Simulation summary

[r²SCAN] rubidium potassium vanadium oxide RbKV2O6 (space group C2/c, monoclinic): electron effective mass m_n* (density of states) = 4.7 m₀, conduction-band effective DOS at 300 K = 2.6e+20 cm^-3, ΔE to next CB = 0.04 eV, hole effective mass = 17 m₀, m_h* (DOS) = 13 m₀, N_V (300 K) = 1.2e+21 cm^-3
[r²SCAN] Fe6Sn23 (space group Fm-3m): net spin moment = 0.0 μB/atom
[r²SCAN] La3Ir2B2N3 (space group I4/mmm): calculated band gap = 0.0 eV
[r²SCAN+rVV10] cesium rubidium actinium chloride Cs2RbAcCl6 (space group C2/m, monoclinic): hole effective mass m_h* normal to the (001) plane = 6.4 m₀, hole effective mass along the a axis = 9.7 m₀, m_h* (∥ b) = 10 m₀